Computed values

PET-OMat-S (machine-learned potential) predicts that a Cd_Sb center (4-fold site) in orthorhombic Ba₂Cu₄AsSb₃ [No. 21] (1 in 9) has a substitution energy of 0.4 eV.
PBEsol predicts that a neutral Te interstitial in Pb7Se4Te3 [Cm] (42-atom cell, from the pure elements) has a defect formation energy of 2.0 eV.
PBEsol gives a Ta_Ti center in rhombohedral Li₂TiTeO₆ [No. 146] (1 in 4) a substitution energy of 0.5 eV.
MS0 gives Br substituting for S in Ag2Al2STe3 [C2] (1 in 4) (remark: doubtful: it includes the strain energy of another functional's geometry) a substitution energy of 2.0 eV.
r2SCAN gives orthorhombic Y₄BiTe₃ [No. 65] a lattice constant a of 8.771 Å, a lattice constant b of 12.41 Å and a lattice constant c of 4.391 Å.
r2SCAN predicts that a Ca_Sr center in tetragonal SrFeB [No. 129] (1 in 8) has a density of states within about 0.4 eV of the Fermi level of 0.548 states/eV per atom, a spin polarisation near the Fermi level of -35.10 %, a net spin moment of the cell of 7.993 μB and a largest spin moment on one atom of 1.042 μB.
PBEsol gives a neutral Coᵢ center in trigonal Co₂BiO₆ [No. 162] (27-atom cell, from the pure elements) (remark: doubtful) a defect formation energy of -1.6 eV.
PET-MAD-S 1.6 (machine-learned potential) predicts that a Ga_Cu center (site 1 of 2) in luzonite (Cu₃AsS₄) (1 in 12) has a substitution energy of -0.3 eV.
r2SCAN gives a neutral V_Te center (5-fold site) in orthorhombic La₄Te₇ [No. 35] (33-atom cell) a mean outward shift of the defect site's first shell of neighbours of 0.197 Å and a largest shift of a host atom of 0.296 Å.
r2SCAN+rVV10 predicts that a Fe_Co center in rhombohedral MoRuCoAl₉ [No. 146] (1 in 4) (remark: doubtful: it includes the strain energy of another functional's geometry) has a substitution energy of 0.1 eV.
r2SCAN predicts that a (1 1 0)-oriented surface of tetragonal NbW₂Si₆ [No. 139] (6.8 Å film) has a density of states within about 0.2 eV of the Fermi level of 0.617 states/eV per atom.
HISS gives the (100) surface of Zr2Sn [Pnma] (8.9 Å film) a calculated band gap of 0.0 eV.